| formula | space group | theory | L* | colour parameter a* | CIE 1976 b* coordinate | C*<sub>ab</sub> |
|---|---|---|---|---|---|---|
| Ag<sub>2</sub>Ga<sub>3</sub>Sn | Cmcm | r2SCAN | 92 | 0.00 | 1 | 2 |
| Zr<sub>2</sub>GaBi<sub>3</sub> | P-4m2 | r2SCAN | 77 | -2 | -2 | 3 |
| Pd<sub>8</sub>Sn<sub>2</sub>S | Immm | r2SCAN | 80 | 0.00 | 6 | 6 |
| Sc<sub>2</sub>Nb<sub>2</sub>C<sub>3</sub> | C2/m | r2SCAN | 68 | 2 | -2 | 3 |
| Ta<sub>2</sub>NbIr | Fm-3m | r2SCAN | 84 | 3 | 3 | 4 |
| Zr<sub>4</sub>In<sub>2</sub>BN | P-3m1 | r2SCAN | 77 | 3 | 2 | 4 |
| FeH3 | Pm-3m | r2SCAN | 71 | 7 | 5 | 9 |
| La<sub>4</sub>AuAl<sub>12</sub> | Im-3m | r2SCAN | 84 | -3 | 1 | 3 |
| La<sub>2</sub>Pd<sub>2</sub>Ge<sub>3</sub> | Cmcm | r2SCAN | 75 | -2 | 1 | 2 |
| SrEuTe<sub>2</sub> | R-3m | r2SCAN+rVV10 | 53 | 0.00 | -8 | 8 |
| BaAg<sub>3</sub>Ga<sub>2</sub> | P6/mmm | r2SCAN | 87 | 0.00 | 2 | 2 |
| HfNiRhZn | F-43m | r2SCAN | 70 | -5 | -2 | 6 |
| V<sub>2</sub>MoZn | P4/mmm | r2SCAN | 82 | 0.00 | 5 | 5 |
| V<sub>2</sub>IrN | R-3m | r2SCAN | 83 | 4 | -2 | 5 |
| ScHf<sub>3</sub>Ni<sub>2</sub> | Pmc2<sub>1</sub> | r2SCAN | 74 | 2 | 3 | 4 |
| HfMn<sub>2</sub>B<sub>2</sub> | I4/mmm | r2SCAN | 79 | 0.00 | -1 | 1 |